DFT results

Ca2SnSiO6 [C2/m, monoclinic] by r2SCAN (remark: doubtful: the cell and its end members may not have kept one structure) => mixing enthalpy with respect to Cmcm CaSnO3 and Cmcm CaSiO3 47.23 meV per atom